HSE06+D3(BJ) predicts that ZrPt4Se8Te2 (P3m1) has a theoretical VBM–CBM gap of 0.0 eV. WC predicts that Au₂CuNi₃Sn₂ (Pm, monoclinic) has a near-Fermi-level density of states (DOS, window half-width ≈ 0.2 eV) of 0.573 states/eV per atom. r²SCAN predicts that MgS₂Zn (R3m, rhombohedral) has a static εr of 7. HSE06 gives CdMgSb₄Sn₂ (I4̄, tetragonal) a theoretical VBM–CBM gap of 0.6 eV. r²SCAN predicts that FeIr₅ (Pm, monoclinic) (at 4 GPa) has a total magnetic moment per atom of 0.5 Bohr magnetons per atom. rev-vdW-DF2 predicts that HfPo (P6₃/mmc, hexagonal) has a ΔHf of 0.0 eV atom⁻¹. r²SCAN predicts that CdF₆Mo (R3̄, rhombohedral) has a maximum local spin moment of 1.282 μ_B. HSE06+D3(BJ) predicts that mercurous iodide (Pm3̄m, cubic) (at 0.5 GPa) (remark: doubtful: it includes the strain energy of another functional's geometry) has an enthalpy with the I4/mmm phase taken as zero of 287.6 meV atom⁻¹. PBEsol predicts that MoNb₁₀ (C2/m, monoclinic) has a lowest Γ-point phonon frequency excluding acoustic modes (imaginary reported as negative) of 115.6 cm⁻¹. HSE06 gives CoPtTiZn (I4̄m2, tetragonal) a theoretical VBM–CBM gap of 0.0 eV. LDA predicts that Mg₂N₃Ta (C2/c, monoclinic) has a directional harmonic mean hole mass ⟨1/mh*⟩⁻¹ of 0.596 mₑ. PBEsol predicts that CdHgZn2Se4 (Pm) has a bulk modulus B of 57 GPa.